## PbCd3SeS3 (space group Cm)
optB86b-vdW results
remark: doubtful: it includes the strain energy of another functional's geometry
enthalpy of mixing ΔH_mix from the Cm end members PbCd3S4 and PbCd3Se4: 0.177 meV per atom

## PbCd3Se3S (space group Cm)
optB86b-vdW results
remark: doubtful: it includes the strain energy of another functional's geometry
enthalpy of mixing ΔH_mix from the Cm end members PbCd3S4 and PbCd3Se4: -1.718 meV per atom